Simulation summary

Calculations on monoclinic Co$_{3}$Pt$_{7}$ in #12 with r²SCAN-L yield a magnetic moment of 0.8 μB per atom.
Calculations on tetragonal LaCrCl$_{2}$F$_{4}$ in #139 (spins alternating (001) planes) with DFT-PBEsol yield a magnetic moment of 0.0 μB per atom.
Calculations on tetragonal LaY$_{2}$Co$_{2}$B$_{2}$C$_{3}$ in #139 with DFT-r2SCAN yield a magnetic moment of 0.1 μB per atom.
With DFT-r2SCAN, we obtain for tetragonal IrCoAl$_{2}$ in #123 (+3% biaxial strain in the (001) plane) a magnetic moment of 0.1 μB per atom.
Calculations on FeSn2 in I4/mcm (-2.4% biaxial strain in the (001) plane, other dimensions held) with r²SCAN+rVV10 yield a magnetic moment of 0.6 μB per atom.
With DFT-r2SCAN, we obtain for tetragonal ScMnNS in #123 a magnetic moment of 1.1 μB per atom.
With DFT-r2SCAN, we obtain for TaMnNi5Rh in Pmmm (+0.8% uniaxial strain along [010]) a magnetic moment of 0.7 μB per atom.
With DFT-r2SCAN, we obtain for tetragonal Mn$_{2}$GeSe$_{4}$ in #121 (-2.4% uniaxial strain along [001]) (remark: doubtful: it relaxed to a cell whose proportions differ from the given one's by over 8%) a magnetic moment of 0.0 μB per atom.